Gd4Zn5Ge6 (Cmc21) was studied in r2SCAN meta-GGA, where its net magnetization equals 0.00 μ_B/atom.
Within HSE06 hybrid DFT, RaCd2Sb2 (P-3m1) is found to have a computed band gap Eg of 0.50 eV.
Ag4Cu6F19 (I23) was studied in r2SCAN meta-GGA, where its E_hull equals 42 meV per atom, its cohesive energy per atom equals 3.38 eV atom⁻¹ and its density ρ equals 5.12 g/cc.
Within r2SCAN meta-GGA, CaAu2Sn (P63/mmc) is found to have a zz component of the Ca electric-field-gradient tensor in its principal axis system of -0.23 ×10²¹ V/m², an electric field gradient asymmetry η at the calcium nucleus of 0.00, a magnitude of the Ca quadrupole coupling constant of 0.231 MHz, a highest nuclear quadrupole resonance frequency of calcium of 0.050 MHz, a zz component of the Sn electric-field-gradient tensor in its principal axis system of 9.13 ×10²¹ V/m² and an electric field gradient asymmetry η at the tin nucleus of 0.00.